Computed values

tetragonal WSi2 (tungsten disilicide) (space group I4/mmm), antisite mixing between the sublattices, LRO parameter 0.90, ordered = 1, random = 0
functional: r2SCAN on PBEsol geometries
approximate percentage of the projected density of states at EF on W atoms: 76 %
approximate percentage of the projected density of states at EF on Si atoms: 24 %